Calculated properties

pristine NiAl(110), surface Ni atom (bonded to 6 Al and 4 Ni, and to Al of the adsorbate; 0.2 Å below the adsorbate-free surface's top heavy atom; one of 2 alike) beside intact adsorbed AlEt3, surface coverage 1.08 nm⁻²
functional: r²SCAN on r²SCAN+rVV10 geometries
Bader charge on Ni in the ground state: -1.71 e
atoms-in-molecules (AIM) charge on Ni with the core vacancy present and its charge counted: -0.85 e

(2×2)-O_hcp/Ru(0001) at θ_O = 0.25, Al atom (in C2H6Al; bonded to 2 C, and to O and 2 Ru of the surface) of reacted AlMe3 (split into C2H6Al (on O and Ru) and CH3 (on Ru)), surface coverage 0.99 nm⁻²
functional: r²SCAN+rVV10
remark: other products may be lower
shortest Al–C bond length: 1.95 Å
d_max(Al–C): 1.99 Å
Al(adsorbate)-O(surface) bond distance: 1.84 Å
length of the shortest bond from aluminum to surface ruthenium: 2.50 Å
longest adsorbate–surface Al–Ru bond: 2.91 Å
height relative to the topmost heavy atom of the surface before adsorption: 1.1 Å

the reaction CH2C* → CH2* + C* on Al/Sc-terminated Al3Sc(111)
functional: r²SCAN+rVV10//rev-vdW-DF2
remark: not checked against measurements; an adsorbed atom has sunk below the surface
reaction energy with each species adsorbed separately: -0.69 eV

free-standing (010) slab of polar orthorhombic (Pca21) ZrO₂ with 6 cation layers, polar axis along c, each face with 1 extra O in peroxide form per 27 Å² surface cell
functional: HSE06 on r²SCAN+rVV10 geometries
remark: not checked against measurements; the k-mesh can miss a band edge
E_vac − E_VBM averaged over both surfaces: 8.04 eV
χ (mean of both faces): 3.04 eV
calculated Eg (counting any surface states): 5.00 eV

monoclinic HfO₂ (P2₁/c, monoclinic), nitrogen interstitial (Nᵢ), total magnetization (μB): 1 for q = 0, 0 for q = -1
functional: HSE06
acceptor ionization energy (-/0): 2.59 eV
(-/0) CTL below the CBM: 3.13 eV

amorphous InGaZnO4 of low density (5.24 g/cm³), Zn atom (neighbours O at 1.92, 2.01 and 2.10 Å; H at 1.74 Å; nearest metal Zn at 2.91 Å; 1.74 Å from the defect) at an O vacancy holding one H (charge 0; as H on metal; the missing O was bonded to 2 In and 2 Zn; nearest metals In at 1.8 Å, In at 2.2 Å, Zn at 2.3 Å, Zn at 2.5 Å and Ga at 4.0 Å)
functional: r²SCAN
remark: a learned potential made the glass; this form is never the stable one in HSE06
Ns↑ − Ns↓ in the atom's PAW sphere: 0.009 electrons
p contribution to the atom's net spin in its projector augmented-wave (PAW) sphere: 0.014 electrons
d contribution to the atomic spin moment inside the PAW sphere: 0.006 electrons

SiO2 on Si0.75Ge0.25(110) strained to Si, O atom (bonded to 2 Si at 1.61 Å with an angle of 142°; 4.1 Å from the defect's centre; 3.6 Å into the amorphous SiO2 from the interface) at a Si dangling bond (backed by three O) (charge 0; spin moment 1 μB; 4.3 Å into the amorphous SiO2 from the interface) in a stack
functional: PBEsol ΔSCF on HSE06 geometries
remark: atoms' shifts narrowly missed their lab check; one small model of the interface
ΔEB^initial(O 1s) vs. the same atom without the defect: 0.00 eV
core-hole screening contribution to the O 1s shift with respect to the same atom in the absence of the defect: 0.00 eV

H₂SO₄-assisted hydrolysis of the Si–N bond in the silicon nitride cluster model Si(NHSiH₃)₃-NH₂ in aqueous solution, associative mechanism, 3 additional explicit waters, preformed etchant complex at 1 mol/L
functional: LC-ωPBE-D3(BJ)/SMD//B3LYP-D4
remark: this method missed its lab check
Gibbs energy change ΔG for forming the prereaction complex from the separated reactants at 25 °C: -27.3 kJ/mol
G_rel of the 1st TS (forming Si–O bond, 25 °C, zero at separated reactants): 10.5 kJ/mol
free energy of intermediate 1 (adduct) at 25 °C with respect to the separated reactants: -5.6 kJ/mol
free energy of the hydrogen-transfer transition state TS2 with respect to the isolated reactants at 25 °C: 2.4 kJ/mol
relative Gibbs energy of the adduct INT2 (25 °C, separated reactants as zero): -9.6 kJ/mol
relative free energy ΔG of the adduct INT3 at 25 °C with the separated reactants as reference: -46.9 kJ/mol